N-doped Pca2₁ ZrO2 with N substituting on 3.12% of the anion sublattice and compensating O vacancies on 1.56% of O sites, (001) film at +2% biaxial strain, Zr32O61N2 cell, uniform polarization reversal with oxygen crossing the cation planes, through Pbcm | HSE06 on r2SCAN+rVV10 geometries (remark: not checked against measurements) | ΔE_sw (switching barrier) 191.4 meV per formula unit
polar Pca2₁ Hf0.75Zr0.25O2 containing La on 6.25% of cation sites together with compensating O-site vacancies on 1.56% of O sites, stress-free, one quasi-random Hf23Zr7La2O63 cell, uniform polarization reversal through the tetragonal structure | HSE06 on r2SCAN+rVV10 geometries (remark: not checked against measurements; the tetragonal structure is distorted) | ΔE_sw (switching barrier) 51.5 meV per formula unit
ZrO2:(Sr,Ta) in the polar Pca2₁ phase, on 6.25% and 12.5% of cation sites respectively, stress-free, one quasi-random Zr26Ta4Sr2O64 cell, uniform polarization reversal with the polar and spacer layers swapping roles | r2SCAN+rVV10 (remark: not checked against measurements; the band's highest image may be no saddle; another path to the same state is lower) | ΔE_sw (switching barrier) 59.9 meV per formula unit
Zn and Si co-doped wurtzite AlN (16.7% and 16.7% of cation sites, respectively), (0001) film at -1% biaxial strain, one quasi-random Al32Zn8Si8N48 cell, uniform polarization reversal through the layered hexagonal structure | HSE06 on r2SCAN+rVV10 geometries (remark: not checked against measurements) | ΔE_sw (switching barrier) 573.3 meV per formula unit
Sn-substituted Pca2₁ HfO2, 6.25% of cation sites, (111) film at +2% biaxial strain, one quasi-random Hf30Sn2O64 cell, uniform polarization reversal with oxygen crossing the cation planes, through Pbcm | DFT-r2SCAN (remark: not checked against measurements) | ΔE_sw (switching barrier) 203.6 meV per formula unit | energy of the switched state referenced to the as-built state, dopants staying on the same sites 5.6 meV per formula unit | spontaneous polarization P_s (half the switched charge along c) 76.6 μC/cm²
polar orthorhombic (Pca21) HfO2 with uncompensated vacancies on 3.12% of the O sites, (001) film at -2% biaxial strain, Hf32O62 cell, uniform polarization reversal with the polar and spacer layers swapping roles | DFT-PBEsol (remark: not checked against measurements) | ΔE_sw (switching barrier) 77.1 meV per formula unit | energy of the switched state referenced to the as-built state, dopants staying on the same sites 9.8 meV per formula unit | spontaneous polarization P_s (half the switched charge along c) 60.9 μC/cm²
HfO2:(Y,V) in the polar Pca2₁ phase, on 6.25% and 6.25% of cation sites respectively, stress-free, one quasi-random Hf28Y2V2O64 cell, lowest unconstrained path found for polarization reversal in 32 formula units | DFT-r2SCAN (remark: not checked against measurements; the saddle is unconfirmed) | ΔE_sw (switching barrier) 12.6 meV per formula unit
Hf0.5Zr0.5O2:(Al,P) in the polar Pca2₁ phase, on 3.12% and 3.12% of cation sites respectively, stress-free, one quasi-random Hf15Zr15AlPO64 cell, uniform polarization reversal with oxygen crossing the cation planes, through Pbcm | DFT-PBEsol (remark: not checked against measurements) | ΔE_sw (switching barrier) 156.8 meV per formula unit | energy of the switched state referenced to the as-built state, dopants staying on the same sites -11.6 meV per formula unit | spontaneous polarization P_s (half the switched charge along c) 75.7 μC/cm²
Ca and Hf co-doped wurtzite Al0.75Sc0.25N (4.17% and 4.17% of cation sites, respectively), stress-free, one quasi-random Al32Sc12Hf2Ca2N48 cell, uniform polarization reversal through the layered hexagonal structure | HSE06 on r2SCAN+rVV10 geometries (remark: not checked against measurements) | ΔE_sw (switching barrier) 99.2 meV per formula unit
polar orthorhombic (Pca21) ZrO2 with Ba on 3.12% of the cation sites and W on 3.12% of the cation sites, stress-free, one quasi-random Zr30BaWO64 cell, uniform polarization reversal through the tetragonal structure | DFT (LDA) (remark: not checked against measurements) | ΔE_sw (switching barrier) 31.2 meV per formula unit | energy of the switched state referenced to the as-built state, dopants staying on the same sites -11.1 meV per formula unit | spontaneous polarization P_s (half the switched charge along c) 55.5 μC/cm²
Y-doped wurtzite AlN with Y on 33.3% of cation sites, (0001) film at +3% biaxial strain, one quasi-random Al32Y16N48 cell, uniform polarization reversal through the layered hexagonal structure | DFT (LDA) (remark: not checked against measurements) | ΔE_sw (switching barrier) 158.0 meV per formula unit | energy of the switched state referenced to the as-built state, dopants staying on the same sites 0.9 meV per formula unit
Pca21 Hf0.5Zr0.5O2 with S replacing 6.25% of the anions, stress-free, one quasi-random Hf16Zr16O60S4 cell, lowest unconstrained path found for polarization reversal in 32 formula units | HSE06 on r2SCAN+rVV10 geometries (remark: not checked against measurements; the path passes a structure below both polar states) | ΔE_sw (switching barrier) 22.6 meV per formula unit
polar Pca2₁ Hf0.5Zr0.5O2 containing Be on 3.12% of cation sites together with compensating O-site vacancies on 1.56% of O sites, (001) film at 0% biaxial strain, one quasi-random Zr16Hf15BeO63 cell, uniform polarization reversal through the tetragonal structure | DFT-PBEsol (remark: not checked against measurements; the tetragonal structure is distorted) | ΔE_sw (switching barrier) 38.9 meV per formula unit | energy of the switched state referenced to the as-built state, dopants staying on the same sites 16.0 meV per formula unit | spontaneous polarization P_s (half the switched charge along c) 46.2 μC/cm²
Ce-substituted Pca2₁ Hf0.5Zr0.5O2, 12.5% of cation sites, (111) film at -2% biaxial strain, one quasi-random Hf14Zr14Ce4O64 cell, lowest unconstrained path found for polarization reversal in 32 formula units | DFT-PBEsol (remark: not checked against measurements) | ΔE_sw (switching barrier) 13.9 meV per formula unit
polar orthorhombic (Pca21) Hf0.5Zr0.5O2 with La on 6.25% of the cation sites, Ce on 3.12% of the cation sites and compensating vacancies on 1.56% of the O sites, stress-free, one quasi-random Zr15Hf14La2CeO63 cell, lowest unconstrained path found for polarization reversal in 32 formula units | r2SCAN+rVV10 (remark: not checked against measurements) | ΔE_sw (switching barrier) 37.2 meV per formula unit
polar Pca2₁ Hf0.5Zr0.5O2 containing Y on 12.5% of cation sites together with compensating O-site vacancies on 3.12% of O sites, (111) film at 0% biaxial strain, one quasi-random Hf14Zr14Y4O62 cell, lowest unconstrained path found for polarization reversal in 32 formula units | DFT-r2SCAN (remark: not checked against measurements) | ΔE_sw (switching barrier) 65.4 meV per formula unit